Simulation summary

low-density amorphous structure of InGaZnO₄ at 4.75 grams per cubic centimetre, O atom (neighbours Ga at 1.84 Å (which has 4 O), Ga at 1.88 Å (4 O), In at 2.25 Å (4 O)), pristine, quenched model 3
functional: DFT-r2SCAN
remark: not checked against measurements; a learned potential made the glass
O 1s binding energy shift without final-state effects, relative to the O average in the defect-free film: 0.55 eV

amorphous HfO2 with 6.7 OH per nm², reaction SiMe3(OMe) → SiMe3* + OMe* (with further changes of bonds; SiMe3(OMe) = methoxytrimethylsilane), 1.19 nm² cell
functional: r2SCAN+rVV10
remark: one patch of a glass that a learned potential made
d_TS(Si–O) of the bond formed in the reaction: 2.00 Å
d_TS(O–Hf) of the bond formed in the reaction: 2.10 Å
d_TS(Si–O) of the bond cleaved in the reaction: 2.41 Å
lower bound on ν_imag of the transition state: 62 1/cm